Calculated properties

Formula  Space group  System  Theory  Median optical excitation energy [eV]
HgAg2SiS4  Pmn21, #31  -  HSE12s  6.708
NaAgF2  P63/mmc  K substituting for Na, 1 in 8  DFT (r2SCAN)  9.920
CuBiBaS3  Cmcm, #63  -  optPBE-vdW  4.117
MgAs2P2  P21/c  -  SCAN+rVV10  4.354
RhIrP4  Pc, #7  -  LC-ωPBE  9.387
SnMgPbSe3  C2, #5  -  DFT (r2SCAN)  3.123
In5Sb3S3  Pmm2, #25  -  TM  3.393
tungsten trioxide  R-3c, #167  -  SCAN+rVV10  4.163